First-principles data

| Formula | Space group | System | Theory | E_vac − E_CBM [eV] |
|---|---|---|---|---|
| (100)-oriented orthorhombic Mg2Cd3Te5 surface | Imm2 | 4.6 Å film | WC | 3.00 |